First-principles data

* OsAg₂NaCl₈ (No. 10): HSE06 theoretical band-gap energy 0.0 eV